| formula | space group | system | method | remark | result |
|---|---|---|---|---|---|
| Cr₂FeCoAl₈ | I4/mmm | - | DFT (PBEsol) | not the ground state | theoretical density 4.568 g/cm³; mean nearest-neighbour (NN) spacing 2.522 Å; a-axis length 4.267 Å; cell length c 17.36 Å; mean distance between the chromium site and the 8 closest atoms 2.554 Å |
| BaGeF₆ | R-3m | using the BaSiF₆ cell parameters | DFT-LDA | - | theoretical minimum direct band gap 5.973 eV |
| Y₂HfAs₃ | P-3m1 | - | PET-OMAD-S (machine-learned potential) | - | average volume per atom 22 Å³/atom |
| BeZnGe₂As₄ | I-4 | - | HSE06 hybrid DFT | - | average volume per atom 21 Å³/atom |
| CaSnZnSb₂ | Cmc2₁ | - | PET-MAD-S 1.6 (machine-learned potential) | doubtful: it relaxed to a cell whose proportions differ from the given one's by over 8% | lowest optical phonon frequency at Γ (imaginary shown as negative) 43.27 cm^-1 |
| LiCu2VSe3S | Cm | - | DFT (PBEsol) | doubtful | static k value 7 |
| Ag₆Al | C2/m | - | HISS | - | theoretical VBM–CBM gap 0.0 eV |
| KCuC2 | P42/mmc | - | HSE06 hybrid DFT | - | lowest optical phonon frequency at Γ (imaginary shown as negative) 46.35 cm^-1 |
| KInO2 | P63/mmc | +2% biaxial strain in the (11-20) plane | r2SCAN+D4 | - | average volume per atom 15 Å³/atom |
| PbO | Pmn2₁ | using the SnO cell parameters | r2SCAN+rVV10 | - | mean nearest-neighbour (NN) spacing 2.227 Å; mean distance between the lead site and the 3 closest atoms 2.263 Å |
| Y₃Sc₂GaN₆ | Cmmm | - | SG4 | - | average volume per atom 13 Å³/atom |
| RbMg4P2Sb | P4/mmm | - | r2SCAN+D3(BJ) | - | theoretical VBM–CBM gap 1.3 eV |
| AlBN₂ | Cm | biaxially strained by +0.5% in the (100) plane | r2SCAN+rVV10 | - | a-axis length 5.628 Å; lattice parameter b 2.724 Å; cell length c 4.837 Å; theoretical density 3.041 g/cm³; mean nearest-neighbour (NN) spacing 1.588 Å; distance from boron to the closest atom in its first coordination shell 1.498 Å |
| CaZn₄ | I4/mmm | using the CaAl₄ cell parameters | MS1 | doubtful: the cell isn't fully relaxed | electronic DOS in a window of about ±0.2 eV centered on the Fermi energy 0.521 states/eV per atom |
| Pb₃GeSe₄ | P4/mmm | - | DFT (PBEsol) | without LO-TO splitting | highest Γ-point phonon frequency 160 cm^-1 |
| IrGe2 | Pnnm | - | HSE06 hybrid DFT | - | elastic-constant Debye temperature T_D 350.7 K |
| ordered ScAl₀.₅In₀.₅ | Fm-3m | - | DFT-LDA | - | electronic DOS in a window of about ±0.2 eV centered on the Fermi energy 0.484 states/eV per atom; ⟨v_F⟩ 2.774 10⁵ m/s |
| KTl3Br4 | Pm-3m | - | r2SCAN meta-GGA | - | m_e* 0.32 m_e |
| Sc₂S₃ | Immm | - | PET-OMAD-S (machine-learned potential) | - | bulk modulus K 39 GPa |
| W₄Al₃ | I4/mmm | - | MS0 | - | average volume per atom 15 Å³/atom |
| GaBN₂ | P-4m2 | - | EV93 | - | theoretical VBM–CBM gap 3.5 eV |
| GaAlP2 | P-4m2 | at 3 GPa | r2SCAN meta-GGA | - | average volume per atom 20 Å³/atom |
| K₄Na₂PAs | P-6m2 | - | HISS | - | m_e* 0.18 m_e |
| Cs₃RbMg₄Bi₄ | I4mm | - | r2SCAN meta-GGA | - | m_e* 0.11 m_e |